- 211 MAX phase Hf2AlC: r²SCAN shear modulus μ 114 GPa, Young modulus 272 GPa
- MoTeSe (space group P-3m1): r²SCAN+rVV10 shear modulus μ 32 GPa, Young modulus 77 GPa
- molybdenum trioxide (space group P21): r²SCAN shear modulus μ 43 GPa, Young modulus 91 GPa
- dicobalt phosphide (space group Pnma): r²SCAN shear modulus μ 87 GPa, Young modulus 229 GPa